Ir(acac)(CO)₂(ads) → Ir(CH₃C(O)CC(CH₃)O)(CO)₂(ads) + H(ads) on Ir(111) at a preadsorbed Al coverage of 11.2 nm⁻², 1.61 nm² cell, acac: acetylacetonate by RPBE//rev-vdW-DF2 (remark: the surface itself rearranges; a bond is so stretched that an adsorbate may be little more than its pieces; the layer rearranges into a higher form than its reference, and a lower one may exist; it may split as it lands; the barrier may be far too high, as the path may not begin at the reactant's lowest pose; the search may have missed a lower arrangement of the layer; the barrier may be too low, as DFT didn't follow the whole path) => reaction barrier measured from the adsorbed reactant 1.74 eV
reaction Rh(MeCp)(chd)* → Rh(chd)* + (MeCp)* on Rh(111) precovered with 5.7 NH per nm², 1.57 nm² cell, chd: 1,3-cyclohexadiene by RPBE//rev-vdW-DF2 (remark: the barrier may be far too high, as the path may not begin at the reactant's lowest pose; DFT didn't follow the whole path; the reactant is unbound in this method, so this means little) => reaction barrier measured from the adsorbed reactant 2.55 eV
N₂H₄* → NH₂NH* + H* on Ru(0001) already carrying 11.8 × 10¹⁴ F adatoms/cm², lateral cell area: 1.02 nm² by r²SCAN+rVV10//rev-vdW-DF2 (remark: the same calculation in rev-vdW-DF2 missed its lab check on clean surfaces' barriers; the barrier may be too high, as the path starts above the reactants' lowest state) => reaction barrier measured from the adsorbed reactant 2.49 eV, ETS − E(separately adsorbed products) 1.41 eV, TS energy shift, covered minus clean surface, gas-referenced 0.21 eV
reaction MoO2(acac)2* → MoO(acac)2* + O* on Mo(110) precovered with 1.1 acac per nm², 1.75 nm² cell, acac: acetylacetonate by optB88-vdW//rev-vdW-DF2 (remark: the same calculation in rev-vdW-DF2 missed its lab check on clean surfaces' barriers; the program warned about an electronic state; the saddle has no imaginary mode on a rigid slab; the search may have missed a lower arrangement of the layer) => reaction barrier measured from the adsorbed reactant 0.40 eV